Computed values

When ScCrAs2 in R-3m, #166 is calculated with SevenNet-l3i5 (machine-learned potential) (remark: without LO-TO splitting), the highest zone-center phonon frequency is 217 cm⁻¹.
When a (100)-oriented surface of UWC2 in Pnma, #62 (11.2 Å film) is calculated with MS-B86bl, the work function is 3.60 eV.